| Formula | Symmetry | Theory | Remark | Formation energy [eV/atom] |
|---|---|---|---|---|
| rhombohedral Mg₂YSbO₆ | R3, No. 146 | rSCAN | - | -2.8 |
| rhombohedral HgIn₄As₄S | R3m, No. 160 | DFT-PBEsol | - | -0.2 |
| trigonal Ti₅NbC₃ | P31m, No. 157 | DFT-r2SCAN | - | -0.7 |
| rhombohedral CsIrS₂ | R3m, No. 160 | RPA@PBEsol | doubtful: it includes the strain energy of another functional's geometry | -0.8 |
| hexagonal La₂S₂HF | P6̄m2, No. 187 | RPA@r2SCAN | - | -2.6 |
| monoclinic C₆Br₆ | P2₁/c, No. 14 | HSE06+D3(BJ) | doubtful: it includes the strain energy of another functional's geometry | 0.1 |
| cubic ordered Ta₀.₇₅Nb₀.₂₅Al₃ | Im3̄m, No. 229 | DFT-r2SCAN | - | -0.2 |
| rhombohedral Cd₂InSbO₆ | R3, No. 146 | DFT-PBEsol | - | -1.4 |